At the DFT (r2SCAN) level, the (110) surface of Zr2Pt2GaBi in I-42d (8.9 Å film) shows a conduction band minimum below the vacuum level of 3.93 eV.

At the hybrid DFT (HSE06) level, neutral Pd on the La site in La₂Pd₆B in P-3m1, No. 164 (relative to the pure elements, supercell of 27 atoms) (remark: doubtful: it includes the strain energy of another functional's geometry) shows a ΔEf of 2.99 eV.

At the DFT (r2SCAN) level, MoSn₅(100) in I4/mcm, No. 140 (10.7-Å-thick slab) shows a surface energy of 0.74 J m-2.

At the HSE06+D3(BJ) level, Al on the Sn site in ZrSnSe₄ in P2₁/m, No. 11 (1/6 substitution) shows a theoretical largest spacing between adjacent energy levels near the Fermi level of 0.952 eV and a theoretical electronic gap between occupied and empty levels of 0.000 eV.

According to HSE06+D3(BJ), Sn substituting for Sb (site 1 of 3) in SbTe in P-3m1 (1 in 24) (remark: doubtful: it includes the strain energy of another functional's geometry) has a substitution energy of -0.58 eV.

According to DFT (r2SCAN), neutral Zn on the Sb site in CsTlZn₂Sb₂ in P-3m1, No. 164 (24-atom supercell) (remark: doubtful: the moment doesn't fit the electron count, so bands are partly filled on this k-mesh) has a total spin moment per cell of 0.889 μB and a highest spin moment of any atom of 0.089 μB.

According to r2SCAN+rVV10, neutral H in an interstitial position in Ti₂TaAl₉ in Fmmm, No. 69 (36-atom supercell) has a DOS near EF (about ±0.4 eV) of 0.296 states/eV per atom.

At the DFT (r2SCAN) level, a (101) film of Nb2Co (about 10 Å thick, with Fe for the outermost Co) shows a work function of 4.18 eV.